Simulation summary

## Nb3As in P42/n
r²SCAN results
bare plasma frequency ωpl: 1.93 eV
square root of the mean-square Fermi velocity: 2.05 ×10⁵ m/s
ρλ: 29.1 ×10⁻¹⁶ Ω m²
lowest plasma frequency ωp: 1.92 eV
largest intraband plasma frequency: 1.94 eV
ρλ along the most favorable axis: 28.1 ×10⁻¹⁶ Ω m²

## rhombohedral CoNi₂Pd in R3m
r²SCAN results
bare plasma frequency ωpl: 6.39 eV
square root of the mean-square Fermi velocity: 4.30 ×10⁵ m/s
ρλ: 6.42 ×10⁻¹⁶ Ω m²
lowest plasma frequency ωp: 5.14 eV
largest intraband plasma frequency: 6.94 eV
ρλ along the most favorable axis: 5.15 ×10⁻¹⁶ Ω m²

## hexagonal Cu₂GaHf in P6₃/mmc
r²SCAN results
bare plasma frequency ωpl: 4.00 eV
square root of the mean-square Fermi velocity: 4.91 ×10⁵ m/s
ρλ: 16.0 ×10⁻¹⁶ Ω m²
lowest plasma frequency ωp: 3.76 eV
largest intraband plasma frequency: 4.11 eV
ρλ along the most favorable axis: 14.6 ×10⁻¹⁶ Ω m²

## La4As2PSe in P2/m
r2SCAN+rVV10 results
bare plasma frequency ωpl: 3.33 eV
square root of the mean-square Fermi velocity: 6.85 ×10⁵ m/s
ρλ: 30.5 ×10⁻¹⁶ Ω m²
lowest plasma frequency ωp: 3.29 eV
largest intraband plasma frequency: 3.35 eV
ρλ along the most favorable axis: 29.9 ×10⁻¹⁶ Ω m²

## Pu2Rh3Si in R-3m
r²SCAN results
bare plasma frequency ωpl: 2.90 eV
square root of the mean-square Fermi velocity: 2.75 ×10⁵ m/s
ρλ: 17.7 ×10⁻¹⁶ Ω m²
lowest plasma frequency ωp: 2.56 eV
largest intraband plasma frequency: 3.49 eV
ρλ along the most favorable axis: 12.9 ×10⁻¹⁶ Ω m²

## cubic AsCo₂ in Fm3̄m
r²SCAN results
bare plasma frequency ωpl: 5.43 eV
square root of the mean-square Fermi velocity: 5.29 ×10⁵ m/s
ρλ: 8.92 ×10⁻¹⁶ Ω m²

## trigonal Au₂Br₉Cs₃Pd in P3̄m1
r2SCAN+rVV10 results
bare plasma frequency ωpl: 3.19 eV
square root of the mean-square Fermi velocity: 7.43 ×10⁵ m/s
ρλ: 37.2 ×10⁻¹⁶ Ω m²
lowest plasma frequency ωp: 3.15 eV
largest intraband plasma frequency: 3.26 eV
ρλ along the most favorable axis: 35.9 ×10⁻¹⁶ Ω m²

## hexagonal B₂DyRu₃ in P6/mmm
r²SCAN results
bare plasma frequency ωpl: 4.50 eV
square root of the mean-square Fermi velocity: 4.17 ×10⁵ m/s
ρλ: 11.2 ×10⁻¹⁶ Ω m²
lowest plasma frequency ωp: 3.97 eV
largest intraband plasma frequency: 5.42 eV
ρλ along the most favorable axis: 8.84 ×10⁻¹⁶ Ω m²

## InZr2S4 in P2/m
r2SCAN+rVV10 results
bare plasma frequency ωpl: 2.85 eV
square root of the mean-square Fermi velocity: 4.71 ×10⁵ m/s
ρλ: 29.4 ×10⁻¹⁶ Ω m²
lowest plasma frequency ωp: 1.47 eV
largest intraband plasma frequency: 3.57 eV
ρλ along the most favorable axis: 19.2 ×10⁻¹⁶ Ω m²

## orthorhombic IrLa₃Ni₃ in Cmcm
r²SCAN results
bare plasma frequency ωpl: 2.34 eV
square root of the mean-square Fermi velocity: 2.43 ×10⁵ m/s
ρλ: 24.4 ×10⁻¹⁶ Ω m²
lowest plasma frequency ωp: 1.99 eV
largest intraband plasma frequency: 2.68 eV
ρλ along the most favorable axis: 20.1 ×10⁻¹⁶ Ω m²

## tetragonal InLa₄ in I4/m
r²SCAN results
bare plasma frequency ωpl: 3.21 eV
square root of the mean-square Fermi velocity: 3.35 ×10⁵ m/s
ρλ: 17.3 ×10⁻¹⁶ Ω m²
lowest plasma frequency ωp: 2.83 eV
largest intraband plasma frequency: 3.85 eV
ρλ along the most favorable axis: 12.3 ×10⁻¹⁶ Ω m²

## orthorhombic Au₅CuY₆ in Cmmm
r²SCAN results
bare plasma frequency ωpl: 4.58 eV
square root of the mean-square Fermi velocity: 5.92 ×10⁵ m/s
ρλ: 14.8 ×10⁻¹⁶ Ω m²
lowest plasma frequency ωp: 4.51 eV
largest intraband plasma frequency: 4.63 eV
ρλ along the most favorable axis: 14.5 ×10⁻¹⁶ Ω m²

## hexagonal Al₉BaCo₂ in P6/mmm
r²SCAN results
bare plasma frequency ωpl: 3.18 eV
square root of the mean-square Fermi velocity: 7.19 ×10⁵ m/s
ρλ: 35.1 ×10⁻¹⁶ Ω m²
lowest plasma frequency ωp: 2.74 eV
largest intraband plasma frequency: 3.92 eV
ρλ along the most favorable axis: 23.6 ×10⁻¹⁶ Ω m²

## orthorhombic CoFe₂ in Cmmm
r²SCAN results
bare plasma frequency ωpl: 6.39 eV
square root of the mean-square Fermi velocity: 7.08 ×10⁵ m/s
ρλ: 10.2 ×10⁻¹⁶ Ω m²
lowest plasma frequency ωp: 6.31 eV
largest intraband plasma frequency: 6.45 eV
ρλ along the most favorable axis: 9.89 ×10⁻¹⁶ Ω m²

## tetragonal In₃MnNi₁₂ in P4/mmm
r²SCAN results
bare plasma frequency ωpl: 4.07 eV
square root of the mean-square Fermi velocity: 3.56 ×10⁵ m/s
ρλ: 12.5 ×10⁻¹⁶ Ω m²
lowest plasma frequency ωp: 3.61 eV
largest intraband plasma frequency: 4.28 eV
ρλ along the most favorable axis: 11.1 ×10⁻¹⁶ Ω m²

## PdPtCu3 in C2/m
r²SCAN results
bare plasma frequency ωpl: 5.52 eV
square root of the mean-square Fermi velocity: 6.08 ×10⁵ m/s
ρλ: 10.8 ×10⁻¹⁶ Ω m²
lowest plasma frequency ωp: 4.99 eV
largest intraband plasma frequency: 5.97 eV
ρλ along the most favorable axis: 10.0 ×10⁻¹⁶ Ω m²

## rhombohedral Ca₂Cu₂Ge₂La in R3̄m
r2SCAN+rVV10 results
bare plasma frequency ωpl: 2.77 eV
square root of the mean-square Fermi velocity: 3.52 ×10⁵ m/s
ρλ: 24.1 ×10⁻¹⁶ Ω m²
lowest plasma frequency ωp: 2.49 eV
largest intraband plasma frequency: 2.89 eV
ρλ along the most favorable axis: 22.3 ×10⁻¹⁶ Ω m²

## hexagonal AlAuY in P6̄2m
r²SCAN results
bare plasma frequency ωpl: 3.51 eV
square root of the mean-square Fermi velocity: 4.30 ×10⁵ m/s
ρλ: 18.9 ×10⁻¹⁶ Ω m²
lowest plasma frequency ωp: 2.85 eV
largest intraband plasma frequency: 4.56 eV
ρλ along the most favorable axis: 11.4 ×10⁻¹⁶ Ω m²

## La2Pt3GaSn4 in P-4m2
r²SCAN results
bare plasma frequency ωpl: 4.11 eV
square root of the mean-square Fermi velocity: 6.19 ×10⁵ m/s
ρλ: 19.3 ×10⁻¹⁶ Ω m²
lowest plasma frequency ωp: 2.42 eV
largest intraband plasma frequency: 4.73 eV
ρλ along the most favorable axis: 15.0 ×10⁻¹⁶ Ω m²

## tetragonal GeRu₅Si₂Zr₂ in P4/mbm
r²SCAN results
bare plasma frequency ωpl: 2.41 eV
square root of the mean-square Fermi velocity: 3.55 ×10⁵ m/s
ρλ: 33.7 ×10⁻¹⁶ Ω m²
lowest plasma frequency ωp: 1.14 eV
largest intraband plasma frequency: 3.85 eV
ρλ along the most favorable axis: 14.7 ×10⁻¹⁶ Ω m²

## monoclinic CrIrNi₃ in P2₁/m
r²SCAN results
bare plasma frequency ωpl: 2.21 eV
square root of the mean-square Fermi velocity: 1.41 ×10⁵ m/s
ρλ: 16.0 ×10⁻¹⁶ Ω m²
lowest plasma frequency ωp: 1.71 eV
largest intraband plasma frequency: 2.78 eV
ρλ along the most favorable axis: 10.4 ×10⁻¹⁶ Ω m²

## orthorhombic Cu₅InPd₆ in Cmmm
r²SCAN results
bare plasma frequency ωpl: 5.46 eV
square root of the mean-square Fermi velocity: 8.70 ×10⁵ m/s
ρλ: 14.7 ×10⁻¹⁶ Ω m²
lowest plasma frequency ωp: 5.35 eV
largest intraband plasma frequency: 5.51 eV
ρλ along the most favorable axis: 14.5 ×10⁻¹⁶ Ω m²

## trigonal CrO₆OsTl in P312
r²SCAN results
bare plasma frequency ωpl: 0.98 eV
square root of the mean-square Fermi velocity: 1.15 ×10⁵ m/s
ρλ: 67.1 ×10⁻¹⁶ Ω m²
lowest plasma frequency ωp: 0.96 eV
largest intraband plasma frequency: 1.00 eV
ρλ along the most favorable axis: 65.7 ×10⁻¹⁶ Ω m²

## tetragonal BiInMg₄ in P4/mmm
r²SCAN results
bare plasma frequency ωpl: 1.09 eV
square root of the mean-square Fermi velocity: 4.01 ×10⁵ m/s
ρλ: 177 ×10⁻¹⁶ Ω m²
lowest plasma frequency ωp: 0.94 eV
largest intraband plasma frequency: 1.16 eV
ρλ along the most favorable axis: 168 ×10⁻¹⁶ Ω m²

## monoclinic Mn₂Rb₂Se₆U in C2/m
r2SCAN+rVV10 results
bare plasma frequency ωpl: 1.00 eV
square root of the mean-square Fermi velocity: 2.43 ×10⁵ m/s
ρλ: 134 ×10⁻¹⁶ Ω m²
lowest plasma frequency ωp: 0.10 eV
largest intraband plasma frequency: 1.62 eV
ρλ along the most favorable axis: 55.2 ×10⁻¹⁶ Ω m²

## hexagonal CaCu₃Ni₂ in P6/mmm
r²SCAN results
bare plasma frequency ωpl: 4.56 eV
square root of the mean-square Fermi velocity: 5.00 ×10⁵ m/s
ρλ: 12.6 ×10⁻¹⁶ Ω m²
lowest plasma frequency ωp: 4.53 eV
largest intraband plasma frequency: 4.57 eV
ρλ along the most favorable axis: 12.4 ×10⁻¹⁶ Ω m²

## cubic IrPdScY in F4̄3m
r²SCAN results
bare plasma frequency ωpl: 5.62 eV
square root of the mean-square Fermi velocity: 6.95 ×10⁵ m/s
ρλ: 11.0 ×10⁻¹⁶ Ω m²

## tetragonal Rh₂Y₅Zn in I4/mcm
r²SCAN results
bare plasma frequency ωpl: 2.31 eV
square root of the mean-square Fermi velocity: 2.76 ×10⁵ m/s
ρλ: 27.9 ×10⁻¹⁶ Ω m²
lowest plasma frequency ωp: 2.28 eV
largest intraband plasma frequency: 2.32 eV
ρλ along the most favorable axis: 27.2 ×10⁻¹⁶ Ω m²

## Na4MgIn3 in P-4m2
r²SCAN results
bare plasma frequency ωpl: 3.90 eV
square root of the mean-square Fermi velocity: 7.60 ×10⁵ m/s
ρλ: 25.9 ×10⁻¹⁶ Ω m²
lowest plasma frequency ωp: 3.74 eV
largest intraband plasma frequency: 3.98 eV
ρλ along the most favorable axis: 25.3 ×10⁻¹⁶ Ω m²

## tetragonal Cu₃Ga₄ScY₂ in P4̄m2
r²SCAN results
bare plasma frequency ωpl: 4.07 eV
square root of the mean-square Fermi velocity: 4.87 ×10⁵ m/s
ρλ: 15.5 ×10⁻¹⁶ Ω m²
lowest plasma frequency ωp: 1.85 eV
largest intraband plasma frequency: 4.81 eV
ρλ along the most favorable axis: 11.2 ×10⁻¹⁶ Ω m²

## NiAu2Zn in P4mm
r²SCAN results
bare plasma frequency ωpl: 6.43 eV
square root of the mean-square Fermi velocity: 7.37 ×10⁵ m/s
ρλ: 9.39 ×10⁻¹⁶ Ω m²
lowest plasma frequency ωp: 6.09 eV
largest intraband plasma frequency: 7.06 eV
ρλ along the most favorable axis: 8.74 ×10⁻¹⁶ Ω m²

## tetragonal O₅Pu₂S₂Ti₂ in I4/mmm
r²SCAN results
bare plasma frequency ωpl: 0.58 eV
square root of the mean-square Fermi velocity: 1.79 ×10⁵ m/s
ρλ: 290 ×10⁻¹⁶ Ω m²
lowest plasma frequency ωp: 0.07 eV
largest intraband plasma frequency: 0.71 eV
ρλ along the most favorable axis: 195 ×10⁻¹⁶ Ω m²